Calculated properties

Calculations on a Cu$_{\mathrm{Ga}}$ center in GaP (charge -1, spin 1/2, about C1 symmetry, nucleus: P with 4 Ga at 2.36 to 2.39 Å, 5.93 Å from the atom with the most spin) with DD-PBE0 on HSE06 geometries (remark: the isotropic part lacks core polarization) yield a ³¹P Fermi contact hyperfine constant of 25.7 MHz and a dipolar ³¹P hyperfine coupling T (A∥ = A$_{iso}$ + 2T) of 13.5 MHz.

With PBEsol on HSE06 geometries, we obtain for the S$_{\mathrm{P}}$–Va$_{\mathrm{In}}$ complex in InP (charge 0, spin 1, about Cs symmetry, nucleus: P with 4 In at 2.56 Å, 4.05 Å from the atom with the most spin, mean of 2 alike) (remark: the ground state is unsure; the isotropic part lacks core polarization; in a test radical the isotropic part was over 25% off the all-electron value) a ³¹P Fermi contact hyperfine constant of 13.7 MHz and a dipolar ³¹P hyperfine coupling T (A∥ = A$_{iso}$ + 2T) of 9.32 MHz.

Calculations on the Cl$_{\mathrm{C}}$–P$_{\mathrm{Si}}$ complex in 4H-SiC (4H polytype, charge +1, spin 1/2, on the hexagonal site of C and the hexagonal site of Si, about Cs symmetry, nucleus: P with 3 C at 1.81 Å and 3 Si at 2.47 Å, part of the defect, 4.25 Å from the atom with the most spin) with HSE06 hybrid DFT (remark: rough, as it's sensitive to the k-mesh; the isotropic part lacks core polarization) yield a ³¹P Fermi contact hyperfine constant of 6.66 MHz and a dipolar ³¹P hyperfine coupling T (A∥ = A$_{iso}$ + 2T) of 0.15 MHz.